Computed values

Formula; Space group; Method; Result; experiment
Gd2Nb2O7; Fd-3m; r2SCAN; "mass density 7.23 g/cc; ΔE vs. competing phases 66 meV per atom; cohesive energy E_c 6.96 eV per atom; DOS at E_F 0.03 per eV per atom"; -
NiScSe; P-1; r²SCAN+rVV10; "mass density 5.56 g/cc; ΔE vs. competing phases 79 meV per atom; cohesive energy E_c 5.15 eV per atom; DOS at E_F 0.53 per eV per atom"; -
CuFeO2; Amm2; r²SCAN+U; "mass density 6.07 g/cc; ΔE vs. competing phases 260 meV per atom"; CuFeO2 (delafossite, R-3m): density 5.41 g/cm³
Br8PmTa; P2/c; r²SCAN+rVV10; "mass density 4.75 g/cc; ΔE vs. competing phases 42 meV per atom"; -
MnFe2O4; R-3m; r²SCAN+U+rVV10; mass density 4.81 g/cc; MnFe2O4 (spinel, Fd-3m): density 5 g/cm³ (X-ray density)
Bi2Sc5Si2; Cmce; r²SCAN+rVV10; "mass density 5.85 g/cc; ΔE vs. competing phases -19 meV per atom; cohesive energy E_c 4.85 eV per atom; DOS at E_F 0.59 per eV per atom"; -
Mn2VO6; P42/mnm; r²SCAN+U; "mass density 4.99 g/cc; ΔE vs. competing phases 16 meV per atom"; -
CuZn3O3; Pm; r2SCAN; "mass density 6.17 g/cc; ΔE vs. competing phases 52 meV per atom; cohesive energy E_c 3.76 eV per atom; DOS at E_F 0.05 per eV per atom"; -
MnV4O5; C2/m; r²SCAN+U; "mass density 5.52 g/cc; ΔE vs. competing phases 30 meV per atom"; -
B4CoLa; Pbam; r2SCAN; "mass density 6.22 g/cc; ΔE vs. competing phases 180 meV per atom; cohesive energy E_c 5.96 eV per atom; DOS at E_F 0.18 per eV per atom"; -
Al2Se4Zn; C2/m; r2SCAN; "mass density 5.03 g/cc; ΔE vs. competing phases 164 meV per atom; cohesive energy E_c 3.51 eV per atom"; Al2Se4Zn (chalcopyrite type, I-4): density 4.37 g/cm³
B3Pd; P-1; r2SCAN; "mass density 6.17 g/cc; ΔE vs. competing phases 54 meV per atom; cohesive energy E_c 5.72 eV per atom; DOS at E_F 0.12 per eV per atom"; -
MgIn2Te4; I-4; r²SCAN+rVV10; "mass density 5.15 g/cc; ΔE vs. competing phases -11 meV per atom; cohesive energy E_c 3.05 eV per atom"; MgIn2Te4 (β-Cu2HgI4 type, I-42m): density 5.39 g/cm³
MoN5Zr3; C2/m; r2SCAN; "mass density 6.86 g/cc; ΔE vs. competing phases 95 meV per atom; cohesive energy E_c 6.62 eV per atom; DOS at E_F 0.06 per eV per atom"; -
ordered MgSiAs1.5P0.5; C2; r2SCAN; "mass density 3.29 g/cc; ΔE vs. competing phases 2 meV per atom; cohesive energy E_c 3.54 eV per atom"; -
AsCuF5; P2_1; r²SCAN+rVV10; "mass density 4.09 g/cc; ΔE vs. competing phases 11 meV per atom; cohesive energy E_c 3.76 eV per atom"; -